Computed values

hexagonal gallium(III) nitride, P dopant on a N site paired with a Ca dopant on a Ga site, defect charge 0, electron spin 1/2, point symmetry close to C_3v by PBEsol on HSE06 geometries → net spin on all the Ca atoms 0.07 electrons, net spin on all the Ga atoms 0.04 electrons, net spin on all the N atoms 0.39 electrons, net spin on all the P atoms 0.50 electrons